{"formula": "electron-attachment-induced cleavage of vapor-phase SeHBr into neutral SeBr and the atomic hydrogen anion", "xc": "PBE0-D3(BJ)//ωB97X-D3(BJ)", "remark": "not checked against measurements", "thermochemical threshold Eth(0 K) [eV]": 2.30}